[rev-vdW-DF2] hydroxylated (001) surface of monoclinic HfO2 with 7.6 bridging OH groups per nm², band of the O-H stretch of hydrogen-bonded OH bonded to two Hf (the higher in wavenumber of 2 such; one mode per cell) at the reacting site after the step O-H* + SiMe3(NMe2) → O-SiMe3* + HNMe2, 1.1 nm² cell (remark: the product may have lower forms): average length of the stretching bonds = 1.000 Å
[PBE0-D3(BJ)] gas-phase reaction HfCpMe3 → HfCpMe2 + Me: interatomic distance from hafnium to the carbon atom of the leaving ligand in the reactant = 2.213 Å, total Mayer-Wiberg bond order to the leaving ligand = 0.84, relaxed force constant of the bond that breaks = 187 N/m, Q_Bader(L), L = leaving ligand, reactant geometry = -0.58 e, bond snapping energy (electronic, unrelaxed fragments) = 384 kJ mol⁻¹
[r2SCAN+rVV10] AlN(0001) with NH2 on three of every four top Al atoms and NH3 on the fourth, with adsorbed F2, coverage 1.00 per nm², reacted: split into HF (with H from the surface, unbound) and F (on Al), 1 F-F bond opened (remark: the slab has an unscreened polarization field): adsorption energy contribution from nonlocal vdW correlation = -0.09 eV
[DFT (r2SCAN)] chlorine interstitial defect in amorphous In-Ga-Zn oxide of metal composition In:Ga:Zn = 1:2:1, at a site where it rests at charge -1 as a chloride ion, with Cl bonded to Ga at 2.32 Å, Zn at 2.70 Å, Zn at 2.79 Å, Fermi level at the conduction band minimum, against ½Cl2 (remark: a learned potential made the glass; not checked against measurements; one site in one model): defect formation energy, q = -1 = -0.73 eV
[LAK on r2SCAN geometries] amorphous In-Ga-Zn oxide (In:Ga:Zn = 2:3:1), H atom (of a hydroxyl; nearest O at 0.969 and 1.94 Å; its O has Ga at 2.05 Å (which has 5 O), Ga at 2.09 Å (6 O), In at 2.38 Å (5 O)) at interstitial H (charge -1; as a hydroxyl; nearest metals Ga at 2.3 Å, Ga at 2.4 Å, Ga at 2.5 Å, In at 2.5 Å and In at 2.8 Å) (remark: such values missed their lab check, which had only other elements; a learned potential made the glass; it may ionize in a larger cell; metals trap two of the electrons, and in HSE06 such forms are almost never as stable as charge +1): ²H QCC (C_Q) = 0.278 MHz, quadrupolar asymmetry parameter η_Q = 0.03
[HSE06 (partly with r2SCAN force constants) + T-matrix and Boltzmann transport] zinc-blende gallium phosphide (space group F-43m, cubic), La incorporated on the Ga sublattice (La_Ga), neutral (remark: the same calculation in r2SCAN missed its lab check; from a small supercell, whose images affect the defect strongly): defect density required to reduce the lattice thermal conductivity by 10% at room temperature = 1.4e+18 cm^-3, defect density required to reduce the lattice thermal conductivity by 50% at room temperature = 2.1e+19 cm^-3
[hybrid DFT (HSE06)] O_i point defect near the interface of a-Al2O3 on a-InGaZnO4, 2.3 Å into the amorphous InGaZnO4 from interface 1, bonded to 2 O at charge +2, bonded to 2 Ga + 1 Zn at charge -2 (remark: one site in one model): net spin moment, q = +1 = 1 μ_B, shortest bond length of the O atom, to O, charge state +1 = 1.298 Å, Q(O) from IAO analysis, charge state +1 = -0.22 e, Hirshfeld spin on the main spin-bearing atom, O, q = +1 = 0.49 μ_B
[HSE06 (partly with r2SCAN force constants) + T-matrix and Boltzmann transport] wurtzite indium nitride, As incorporated on the In sublattice (As_In), charge +2, no free-carrier scattering, 1e20 defects/cm³ (remark: the same calculation in r2SCAN missed its lab check on dopants that give free carriers; the defect's scattering is probably a little low): ⟨τ_ph-def⁻¹⟩ at 0.5 THz (IFC perturbation only) = 0.0066 ns⁻¹, ⟨τ_ph-def⁻¹⟩ at 1 THz (IFC perturbation only) = 0.12 ns⁻¹, ⟨τ_ph-def⁻¹⟩ at 1.5 THz (IFC perturbation only) = 0.71 ns⁻¹, ⟨τ_ph-def⁻¹⟩ at 2 THz (IFC perturbation only) = 3.0 ns⁻¹, ⟨τ_ph-def⁻¹⟩ at 3 THz (IFC perturbation only) = 38 ns⁻¹, ⟨τ_ph-def⁻¹⟩ at 4 THz (IFC perturbation only) = 54 ns⁻¹
[LAK ΔSCF on r2SCAN geometries] a-In–Ga–Zn–O with cation ratio In:Ga:Zn = 5:1:6, O atom (of a hydroxyl; neighbours In at 2.16 Å (which has 6 O), Zn at 2.16 Å (5 O), Zn at 2.18 Å (5 O); H at 0.966 Å; 0.97 Å from the defect) at interstitial H (charge +1; as a hydroxyl; nearest metals Zn at 2.6 Å, Zn at 2.6 Å, In at 2.6 Å, Zn at 2.8 Å and Zn at 2.8 Å) (remark: a learned potential made the glass; includes a lasting rearrangement of the glass; without the cell's charged background, about 0.2 eV higher per unit of positive charge): O 1s core-level binding energy shift relative to the O average in the defect-free film = 1.37 eV
[ωB97X-D3(BJ)] gaseous Si(NHtBu)2⁺, doublet, cation of: bis(tert-butylamido)silicon: Si–N distance (center to ligand) = 1.658 Å, N–Si–N angle = 118 deg
[r2SCAN+rVV10] HBr adsorbed on Si(100)-(2×1), with one Cl on each dimer atom, coverage 0.85 per nm², intact: slab deformation energy = 0.00 eV, ΔE_def of the adsorbate = 0.00 eV, interaction energy (E_int) of the distorted fragments, adsorbate and surface = -0.17 eV, adsorption energy contribution from nonlocal vdW correlation = -0.09 eV, ΔZPVE upon adsorption = 0.01 eV, largest harmonic wavenumber of the adsorbed species = 2613 cm⁻¹
[DFT-PBEsol] zircon-type hafnium silicate, P interstitial defect (P_i), in the lowest form on its migration path (remark: not checked against measurements): V_rel (q = -1, E_F = VBM) = 14.1 Å^3, charge-state -1 relaxation volume, Fermi level pinned to the conduction band edge = 10.4 Å^3
[DFT (r2SCAN)] YAG (YAG) (space group Ia-3d, cubic), W interstitial defect (W_i) (remark: this charge state isn't settled): W–O nearest-neighbour bond length for charge +3 = 2.01 Å, W–O nearest-neighbour bond length for charge +2 = 2.00 Å
[RPBE//rev-vdW-DF2] reaction Ru(CH3)Cp(CO)2* → Ru(CH3)(CO)2* + (Cp)* on Ru(0001) (remark: it probably has a faster way to split; DFT didn't follow the whole path): activation energy from the adsorbed reactant = 0.80 eV, E_a,app (from the gas-phase reactant) = 0.38 eV
[ωB97M-V//r2SCAN+rVV10] a-InGaZnO4 surface, OH coverage 6.9 nm⁻², reaction O-GaEt2* + H2O → O-GaEt(OH)* + C2H6 (co-reactant's ligand exchange; following O-H* + GaEt3 → O-GaEt2* + C2H6; the grafted Ga is bonded to two O of the surface), 1.16 nm² cell (remark: r2SCAN+rVV10 missed its lab check on barriers; a lower path may exist; one patch of a glass that a learned potential made; other bonds change too): energy barrier measured from the adsorbed state = 1.46 eV
[PBE0-D3(BJ)//ωB97X-D3(BJ)] dissociation of gaseous Cu(NH3) into Cu and NH3 (remark: not checked against measurements): bond dissociation energy at 0 K = 0.52 eV
[rev-vdW-DF2 on r2SCAN+rVV10 geometries] low-density amorphous SiO2, reaction Si-O + HF → Si-F + H-O of one molecule with one Si-O bond, mean over 3 typical bonds (remark: barely checked against measurements; the glass is a bond-switching model; probably about 0.2 eV too low, to judge by coupled cluster on molecules; at some sites the attacked bond doesn't fully break): energy of the transition state with respect to the separated reactants (free molecule and glass) = 0.96 eV, transition-state energy above the molecule's lowest state beside the bond = 1.23 eV
[DFT (LDA)] a parallel bilayer of MoSe2 in AbA BcB stacking, under a vertical pressure of 0.5 GPa, sites lettered from the bottom, anions in capitals (remark: not checked against measurements): interlayer spacing d (between the facing atomic planes) = 2.979 Å, electrostatic potential difference (vacuum above minus vacuum below) = -77.4 mV, interlayer shear mode of rigid layers = 21.8 cm⁻¹, interlayer breathing mode of rigid layers = 33.6 cm⁻¹, energy separation of the two uppermost valence bands at the K point = 87 meV, avg. ESP at upper-layer atoms minus avg. ESP at lower-layer atoms = -72.9 mV
[r2SCAN ΔSCF] α-quartz germania, Si incorporated on the Ge sublattice (Si_Ge), charge 0, atom: Ge with 4 O at 1.74 to 1.76 Å, 3.1 Å from the defect (remark: such values missed their lab check): Ge 2p binding energy shift with respect to the pristine bulk = 0.07 eV, Ge 2p initial-state CLS vs. defect-free bulk = 0.02 eV, final-state relaxation contribution to the Ge 2p BE shift from the perfect-lattice value = 0.05 eV
[RPBE] a 3-atom Mo cluster on TiN(111), with a full layer of F in the places of the next N, lowest form found, unreacted with the surface (remark: the same calculation in r2SCAN+rVV10 missed its lab check; rests on an intact structure that is metastable against reacting with the surface; a cluster changed between flat and heaped in this method; an idealized termination): island binding energy per atom with respect to well-separated adatoms (> 0 if bound) = 2.01 eV, adatom detachment energy (one atom, final state an isolated adatom) = 2.41 eV, energy per atom relative to the bulk metal = 3.63 eV, mean adsorption energy per atom relative to free atoms (positive = exothermic) = 2.02 eV
[RPBE//rev-vdW-DF2] NO adsorbed on Al/Rh-terminated RhAl(110), 1.01 nm² cell (remark: not checked against measurements; at best metastable in rev-vdW-DF2): mean energy of adsorption per adsorbed species at 15.8 nm⁻² (more negative = stronger binding, zero = unbound) = -0.26 eV
[r2SCAN on HSE06 geometries] α-aluminum oxide, Zr incorporated on the Al sublattice (Zr_Al), charge -1, spin 1, about C3 symmetry, nucleus: O with 4 Al at 1.86 to 2.00 Å, 3.27 Å from the atom with the most spin, mean of 3 alike (remark: in a test radical the isotropic part was over 25% off the all-electron value): ¹⁷O Fermi contact term = -2.46 MHz, anisotropic ¹⁷O hyperfine coupling constant b (A∥ = a + 2b) = -0.50 MHz
[rev-vdW-DF2] SiH_ads → H_ads + Si_ads on the (111) surface of iridium (remark: not checked against measurements): reaction energy E_rxn, non-interacting separate adsorbates = 0.00 eV
[BEEF-vdW on rescaled rev-vdW-DF2 geometries] As_Si in Ti5Si3(0001) (Si/Ti-terminated, site depth 2.6 Å) (remark: the same calculation in rev-vdW-DF2 missed its lab check on pure metals): E_subst for As replacing Si, with μ(As) = E(AsH3, gas) − (3/2)E(H2, gas) and μ(Si) = E(solid Si) per atom = -0.99 eV, energy of the impurity at this site relative to the same kind of site 5.1 Å deep (negative means more stable here) = 0.02 eV